According to DFT-r2SCAN, Tl2CuBeF6 in Cmcm, No. 63 has a maximum magnetic moment on an individual atom of 0.77 μB, a magnetic polarization J of 0.07 T and an energy change from FM to the most stable non-FM ordering of 0.0 meV per magnetic atom. At the r2SCAN+U level, K2NaMnF6 in P4/mnc, No. 128 (remark: the magnetic order is undecided) shows a net magnetic moment μ of 0.40 μB per atom. According to r2SCAN+U, quadruple perovskite YCu3Fe4O12 in Im-3, No. 204 has a maximum magnetic moment on an individual atom of 3.90 μB, a magnetic polarization J of 0.00 T and an energy change from FM to the most stable non-FM ordering of -200 meV per magnetic atom. At the DFT-r2SCAN level, Co2Pd2Pt6Si in P4/mmm, No. 123 shows an enthalpy of formation of -0.24 eV per atom. At the r2SCAN+rVV10 level, TlCu2Br3 in Cc, No. 9 shows a bulk modulus of 30 GPa. At the DFT-PBE level, Ag2Se in Fd-3m shows a calculated density of 2.62 g/cm^3, a signed distance to the hull of all other phases (positive above) of 121 meV per atom and a cohesive energy per atom of 2.53 eV per atom. Experimentally, Ag2Se (P212121) has a density of 8 g/cm³ and a cohesive energy of 2.91 eV per atom (heats of formation). At the DFT-r2SCAN level, Dy2CoMnO6 in P21/m, No. 11 shows a maximum spin polarization of the current over all directions of 0.0 %, a largest altermagnetic band splitting of 0.00 eV, a mean altermagnetic band splitting of 0.000 eV and an altermagnetic (AM) stabilisation energy ΔE = min(E_non-AM) − min(E_AM) of -22.3 meV per magnetic atom. At the DFT-HSE06 level, KLiF2 in I41/amd, No. 141 shows a calculated bandgap energy of 8.38 eV. At the DFT-PBEsol level, LiCaC2N in C2/m, No. 12 shows a net magnetic moment μ of 0.00 μB per atom. According to DFT-r2SCAN, CaHf(BO3)2 in P63/m, No. 176 has a calculated density of 4.90 g/cm^3, a signed distance to the hull of all other phases (positive above) of 17 meV per atom and a cohesive energy per atom of 6.97 eV per atom. According to DFT-r2SCAN, YNiGa in P-62m, No. 189 has a calculated density of 6.81 g/cm^3, a signed distance to the hull of all other phases (positive above) of 31 meV per atom, a cohesive energy per atom of 4.50 eV per atom and a N(E_F) of 0.77 per eV per atom. At the r2SCAN+rVV10 level, cubic barium dichloride in Fm-3m, No. 225 shows a bulk modulus of 34 GPa. Experimentally, BaCl2 (Pnma) has a bulk modulus of 47.2 GPa. According to DFT-r2SCAN, CaCo2Ge2 in I4/mmm, No. 139 has a V/N of 15.9 A^3/atom. At the r2SCAN+rVV10 level, Ba2Fe2O5 in I-42m shows an energy change from FM to the most stable non-FM ordering of -333 meV per magnetic atom. According to DFT-HSE06, V4O7 in P-1 has a calculated lowest direct bandgap of 1.54 eV and a calculated density of 4.75 g/cm^3. In experiments on V4O7 (P-1), the band gap is 0.15 eV. According to r2SCAN+rVV10, CaNi2AlO6 in C2, No. 5 has a calculated density of 4.12 g/cm^3 and a cohesive energy per atom of 5.40 eV per atom.